{"compound": "dangling bond on a silicon atom with two Si and one O nearest neighbors, in the vicinity of the HfSiO₄/Si(001) interface", "system": "0.7 Å into the Si from interface 1, the upper (001) face of Si against HfSiO4, total charge -1, reaction: Si-H + H in a bond of the channel → bare Si + H2", "method": "HISS", "remark": "one path at one site in one model; the bonds that change differ from those named; the reactants have a lower arrangement; the same calculation in HSE06 missed its lab check", "ΔE‡ (forward) [eV]": 1.11, "reaction energy (negative = exothermic) [eV]": 0.77}
{"compound": "near-interface O dangling bond (one Si back-bond) in the SiO₂/Si(110) system", "system": "5.7 Å into the amorphous SiO2 from interface 1, total charge 0, reaction: O-H + H′2 → O-H′ + HH′", "method": "r²SCAN+rVV10", "remark": "one path at one site in one model; the same calculation in HSE06 missed its lab check", "ΔE‡ (forward) [eV]": 2.72, "barrier height for the reverse reaction [eV]": 2.72, "reaction energy (negative = exothermic) [eV]": 0.00}
{"compound": "SiO2 on Si0.75Ge0.25(001) strained to Si", "system": "Si dangling bond (backed by two Si and one Ge, a model of the Pb1 centre) near the interface, 1.0 Å into the Si0.75Ge0.25 from interface 1, total charge 0, reaction: Si-H + HCl → Si-Cl + H2", "method": "r²SCAN+rVV10", "remark": "one path at one site in one model; not checked against measurements", "ΔE‡ (forward) [eV]": 1.11, "barrier height for the reverse reaction [eV]": 0.92, "reaction energy (negative = exothermic) [eV]": 0.19}
{"compound": "O dangling bond (backed by two Al) near the interface of amorphous Al₂O₃ on monolayer MoS₂", "system": "1.2 Å into the amorphous Al2O3 from interface 1, total charge 0, reaction: O-H → bare O + H on a nearby anion", "method": "HISS", "remark": "one path at one site in one model; not checked against measurements", "ΔE‡ (forward) [eV]": 0.17}
{"compound": "interfacial As dangling bond (two Ga and one As back-bond) in Al₂O₃ on As-terminated GaAs(001)", "system": "1.6 Å into the GaAs from interface 2, the lower As-terminated (001) face of GaAs against Al2O3, total charge 0, reaction: As-H + H′2 → As-H′ + HH′", "method": "HISS", "remark": "one path at one site in one model; an end point may not be fully relaxed; more than one step, with one saddle converged; the path dips below its start; not checked against measurements", "ΔE‡ (forward) [eV]": 1.00}
{"compound": "unsaturated bond on a Si atom bonded to three C atoms, close to the interface of Al₂O₃ on 4H-SiC(0001)", "system": "0.8 Å into the 4H-SiC from interface 1, the Si face, (0001), of 4H-SiC against Al2O3, total charge 0, reaction: Si• + HCl → Si-Cl + H", "method": "r²SCAN+rVV10", "remark": "one path at one site in one model; the start was held apart, and is no minimum; a doubtful saddle; no saddle lies above both ends; not checked against measurements", "ΔE‡ (forward) [eV]": 0.00}
{"compound": "a Si dangling bond (backed by three C) near the interface of SiO2 on the polar faces of 4H-SiC (model 3)", "system": "0.6 Å into the 4H-SiC from interface 1, the Si face, (0001), of 4H-SiC against SiO2, total charge 0, reaction: Si• + HF → Si-F + H", "method": "LC-ωPBE", "remark": "one path at one site in one model; the released atom ends up bonded, not free; not checked against measurements", "ΔE‡ (forward) [eV]": 1.13, "barrier height for the reverse reaction [eV]": 4.09, "reaction energy (negative = exothermic) [eV]": -2.96}
{"compound": "ordinary Ge–Ge bond in the vicinity of the Ge(001)/GeO₂ interface", "system": "1.1 Å into the Ge from interface 1, total charge 0, reaction: Ge-Ge + HCl → Ge-Cl + H-Ge", "method": "HISS", "remark": "one path at one site in one model; may include a change elsewhere in the stack; not checked against measurements", "ΔE‡ (forward) [eV]": 2.21, "barrier height for the reverse reaction [eV]": 0.76, "reaction energy (negative = exothermic) [eV]": 1.45}
{"compound": "Si dangling bond back-bonded to three Si atoms near the Al₂O₃/Si(001) interface", "system": "0.5 Å into the Si from interface 2, the lower (001) face of Si against Al2O3, total charge 0, reaction: Si-H → H in one of that atom's back bonds", "method": "DFT (r2SCAN)", "remark": "one path at one site in one model; the same calculation in HSE06 missed its lab check", "ΔE‡ (forward) [eV]": 1.60, "barrier height for the reverse reaction [eV]": 0.27, "reaction energy (negative = exothermic) [eV]": 1.34}
{"compound": "regular Si-O bond near the interface of HfO₂ on Si(001)", "system": "0.1 Å into the Si from interface 2, the lower (001) face of Si against HfO2, total charge 0, reaction: Si-O + H2 → Si-H + H-O", "method": "hybrid DFT (HSE06)", "remark": "one path at one site in one model; not checked against measurements", "ΔE‡ (forward) [eV]": 2.34}
{"compound": "regular Si-O bond near the interface of SiO₂-covered Si₀.₅Ge₀.₅(001) strained to the Si lattice constant", "system": "0.8 Å into the amorphous SiO2 from interface 1, total charge 0, reaction: Si-O + HF → Si-F + H-O", "method": "hybrid DFT (HSE06)", "remark": "one path at one site in one model; an end point may not be fully relaxed; not checked against measurements", "ΔE‡ (forward) [eV]": 1.68, "barrier height for the reverse reaction [eV]": 0.38, "reaction energy (negative = exothermic) [eV]": 1.30}
{"compound": "threefold-coordinated N with a dangling bond (bonded to three Ga) near the Al₂SiO₅/GaN(0001) interface", "system": "1.0 Å into the GaN from interface 2, the N face, (000-1), of GaN against Al2SiO5, total charge 0, reaction: N-H + H′2 → N-H′ + HH′", "method": "HISS", "remark": "one path at one site in one model; not checked against measurements", "ΔE‡ (forward) [eV]": 2.38, "barrier height for the reverse reaction [eV]": 2.38, "reaction energy (negative = exothermic) [eV]": 0.00}